cubic ordered SnSe0.25S0.75 [Pm-3m, no. 221] was studied in PET-MAD-S 1.6 (machine-learned potential) (remark: doubtful: the cell and its end members may not have kept one structure), where its ΔH_mix relative to SnSe (Fm-3m) and SnS (Fm-3m) equals 9.934 meV/atom.